Computed values

Cmc21 BaMgF4(010) on Cmcm CaPtO3(110) was studied in r²SCAN+rVV10 with HSE06 band edges, where its valence offset (film less substrate) equals -4.23 eV and its conduction offset (film less substrate) equals 2.13 eV.

F-43m AlAs(110) on Fm-3m CeO2(110) was studied in r²SCAN+rVV10 with HSE06 band edges, where its valence offset (film less substrate) equals 2.60 eV and its conduction offset (film less substrate) equals 1.10 eV.